[r2SCAN] CuHf2P3 (P-4m2, tetragonal): volume per atom = 16 Å3/atom
[LDA] ZnAl2GeN4 (Pm, monoclinic): calculated energy band gap = 1.8 eV
[r2SCAN] ordered Ga0.75Al0.25P (Amm2, orthorhombic): theoretical density = 3.675 g cm⁻³, ⟨d_NN⟩ = 2.363 Å, lattice parameter a = 3.861 Å, b-axis length = 7.721 Å, lattice parameter c = 10.91 Å, average distance from the P site to its 4 nearest neighbors = 2.364 Å
[r2SCAN] CaLuSe2 (R-3m): volume per atom = 24 Å3/atom